Simulation summary

Sc₂BiCoO₆ (space group Cc) / PBE+U / E_form -2.6 eV per atom
Y2Sc2GaN5 (space group Cm) / LAK (remark: doubtful: it includes the strain energy of another functional's geometry) / E_form -1.5 eV per atom